First-principles data

Ru2AgCuNi2 (space group Pm); HSEsol (remark: doubtful: it includes the strain energy of another functional's geometry); enthalpy of mixing ΔH_mix from the Amm2 end members Ru2AgCu3 and Ru2AgNi3: -1.654 meV atom⁻¹